Compound; Method; Work of separation W_sep [J/m^2]; Shortest interfacial contact distance [angstrom]; Interfacial dipole energy [eV]
TiO2(110) [P4_2/mnm] on a cubic Li2Se(110) substrate; r2SCAN+rVV10; 0.431; 1.98; -0.141
R-3m MgAl2Se4(0001) on I41/a NbO2(101); r2SCAN+rVV10; 0.299; 2.90; -0.433
monoclinic Ba2TiO4(10-1) on a cubic GaSb(110) substrate; r2SCAN+rVV10; 0.881; 1.88; -2.07
orthorhombic BeSiN2(010) on a tetragonal InGaSb2(100) [zincblende (110)] substrate; r2SCAN+rVV10; 0.791; 1.97; 0.202